First-principles data

formula, case, theory, remark, "core-level N 1s binding-energy shift (relative to N bonded to C and Mo in gaseous Mo(NtBu)2(NMe2)2, after adding the adsorbate-free surface's work function) [eV]"
Ru(0001) with 1 ML of H in fcc sites, "N atom (in C12H31MoN4, which has no bond to the surface; bonded to C and Mo; one of 2 alike) of reacted Mo(NtBu)2(NMe2)2 (turned into C12H31MoN4 (with H from the slab, with no bond to the surface)), coverage = 0.63/nm2", RPBE ΔSCF on r2SCAN+rVV10 geometries, "not checked against measurements; other products may be lower; a charge-transfer final state, so the main line may lie higher", 0.47